HgP2 [Pna21], (100) face, terminated by Hg over P, from the bulk band edges by r2SCAN => ionization potential 4.94 eV
rocksalt chromium mononitride [Fm-3m] by r2SCAN => energy above hull 0.0 meV/atom, cohesive energy 5.00 eV/atom, density 6.17 g/cm³ [lab value: cohesive energy = 5.15 eV per atom (rock-salt), density = 6.12 g/cm³ (fcc)]
CsNO3 [P31], (11-20) surface, ending in 2 O over O and Cs3N2O, from the bulk band edges by HSE06 => electron affinity 1.79 eV
zincblende boron nitride, F_i diffusion, charge state -1 by r2SCAN (remark: r2SCAN's barrier changed by -0.42 eV from the smaller supercell to the larger, so it may not be converged in the cell's size) => migration barrier (in all three dimensions) 1.20 eV